First-principles data

[rVV10] CrPS3 (#12): formation energy from the elements = -0.46 eV atom⁻¹